First-principles data

MgZr6Bi2 (space group P-62m) by DFT-PBEsol -> bulk elastic modulus 101 GPa
hexagonal La3PtRh2Sn3 (space group P-62m) by SevenNet-0 (machine-learned potential) -> bulk elastic modulus 94 GPa
Rh4PdAl5 (space group P4/mmm) by SevenNet-0 (machine-learned potential) -> bulk elastic modulus 192 GPa
Ge2TeS3 (space group C2) by MACE-MPA-0 (machine-learned potential) -> bulk elastic modulus 21 GPa
LaYScAlO6 (space group R3) by SevenNet-l3i5+D3(BJ) (machine-learned potential) -> bulk elastic modulus 148 GPa
CrPd2Au (space group P4/mmm) by PET-OMat-S (machine-learned potential) -> bulk elastic modulus 121 GPa
Fr3Cu2AgSb2 (space group C2/m) by PET-MAD-S 1.6 (machine-learned potential) -> bulk elastic modulus 21 GPa
orthorhombic BCuSSe (space group I212121) by DFT-r2SCAN -> bulk elastic modulus 109 GPa
monoclinic BiTe2Y3 (space group C2/m) by DFT-PBEsol -> bulk elastic modulus 65 GPa
tetragonal AgHf2Zn2 (space group P4/mbm) by PET-OMat-S (machine-learned potential) -> bulk elastic modulus 108 GPa
orthorhombic Al3FeNi4 (space group Cmmm) by DFT-r2SCAN (remark: not the ground state; doubtful) -> bulk elastic modulus 179 GPa
tetragonal Co2CuNb2 (space group P4/mbm) by DFT-PBEsol -> bulk elastic modulus 210 GPa
BaSr3Pt4Te4 (space group C2/m) by PET-MAD-S 1.6+D3(BJ) (machine-learned potential) -> bulk elastic modulus 67 GPa
Y2GaSi2 (space group Immm) by DFT-PBEsol -> bulk elastic modulus 90 GPa
hexagonal C2Mo3N2Ta (space group P-6m2) by PET-OMAD-S (machine-learned potential) -> bulk elastic modulus 331 GPa
trigonal As2PS6 (space group P-31m) by r2SCAN+D3(BJ) -> bulk elastic modulus 34 GPa
rhombohedral BiCs3CuRb2Sb (space group R3m) by DFT-PBEsol -> bulk elastic modulus 14 GPa
Ta4Al2CN (space group P-3m1) by DFT-PBEsol -> bulk elastic modulus 214 GPa
monoclinic Au4Cu2Zn3 (space group C2/m) by PET-OMAD-S (machine-learned potential) -> bulk elastic modulus 140 GPa
hexagonal AgCs3O (space group P63/mmc) by DFT-r2SCAN -> bulk elastic modulus 8 GPa
tetragonal As2GaIn (space group P4/mmm) by DFT-PBEsol -> bulk elastic modulus 76 GPa
K3MgZn2As3O12 (space group C2) by MACE-MPA-0 (machine-learned potential) -> bulk elastic modulus 46 GPa
Y3Cu2Pd2Ga4 (space group Cm) by PET-MAD-S 1.6 (machine-learned potential) -> bulk elastic modulus 94 GPa
CaLa2Pt2PdSn3 (space group Amm2) by PET-OMat-S (machine-learned potential) -> bulk elastic modulus 83 GPa
monoclinic B2Cu2S2SeTe (space group C2) by PET-OMat-S (machine-learned potential) -> bulk elastic modulus 90 GPa
NaTl2BiI6 (space group R3) by PET-OMat-S (machine-learned potential) -> bulk elastic modulus 11 GPa
MgCd3Se2Te2 (space group Cm) by PET-OMat-S (machine-learned potential) -> bulk elastic modulus 39 GPa
orthorhombic Ca3Cd2Zn2 (space group Immm) by DFT-r2SCAN -> bulk elastic modulus 36 GPa
tetragonal Ga2In2Mg (space group P4/mbm) by PET-MAD-S 1.6 (machine-learned potential) -> bulk elastic modulus 45 GPa
rhombohedral Al3N7Sc4 (space group R3m) by DFT-PBEsol -> bulk elastic modulus 229 GPa
Na2Sc2Ti3SnO12 (space group R3) by MACE-MPA-0 (machine-learned potential) -> bulk elastic modulus 125 GPa
hexagonal ScZr8 (space group P6/mmm) by DFT-PBEsol -> bulk elastic modulus 97 GPa